* Si, complex of a substitutional sulfur impurity and a substitutional gold impurity, charge +1, spin 1, about C3v symmetry, nucleus: S with 3 Si at 2.32 Å and 1 Au at 2.71 Å, part of the defect, 2.71 Å from the atom with the most spin: HSE06 (remark: the ground state is unsure; the isotropic part lacks core polarization) sulfur-33 hyperfine interaction principal value closest to zero -1.62 MHz, ³³S A-tensor eigenvalue with the middle absolute value -1.62 MHz, largest-magnitude principal component of A(³³S) -2.98 MHz
* C [Fd-3m], complex of a substitutional sulfur impurity and a substitutional magnesium impurity, charge -1, spin 1/2, about Cs symmetry, nucleus: S with 3 C at 1.71 to 1.84 Å and 1 Mg at 2.12 Å, part of the defect and with the most spin: HSE06 (remark: this charge is never the stable one; probably depends on the cell's size; the isotropic part lacks core polarization) sulfur-33 hyperfine interaction principal value closest to zero -0.41 MHz, ³³S A-tensor eigenvalue with the middle absolute value 4.83 MHz, largest-magnitude principal component of A(³³S) 76.4 MHz